DFT results

At the GFN1-xTB (tight binding) level, B2NAs in Pm shows an electronic density of states near the Fermi level (within about 0.4 eV) of 0.181 states/eV per atom. According to DFT-r2SCAN, PtCoW2P2 in Pmn2_1, No. 31 has an electronic density of states near the Fermi level (within about 0.4 eV) of 0.588 states/eV per atom. According to DFT-PBEsol, Cu2CdO3 in P3m1, No. 156 has an electronic density of states near the Fermi level (within about 0.4 eV) of 0.779 states/eV per atom, a spin polarisation of the electronic states near the Fermi level of -8.13 % and a maximum spin magnetic moment on a single atom of 0.181 Bohr magnetons. At the DFT-PBEsol level, CrTi2N3 in C2/m, No. 12 shows an electronic density of states near the Fermi level (within about 0.4 eV) of 0.460 states/eV per atom, a spin polarisation of the electronic states near the Fermi level of -7.56 % and a maximum spin magnetic moment on a single atom of 1.502 Bohr magnetons. According to DFT-PBE, MgVPCl in P4/mmm (-1.5% biaxial strain in the (001) plane) (remark: doubtful) has an electronic density of states near the Fermi level (within about 0.4 eV) of 0.634 states/eV per atom. At the DFT-PBEsol level, NaAgO in P4/mmm, No. 123 (under 2.5 GPa pressure) (remark: doubtful) shows an electronic density of states near the Fermi level (within about 0.4 eV) of 0.101 states/eV per atom. According to DFT-PBE, Ti3Zr3Hf2N8 in P2/m, No. 10 has an electronic density of states near the Fermi level (within about 0.4 eV) of 0.362 states/eV per atom. At the DFT-PBE level, CrN in I4/mmm, No. 139 (under 10 GPa pressure) (remark: doubtful) shows an electronic density of states near the Fermi level (within about 0.4 eV) of 0.565 states/eV per atom.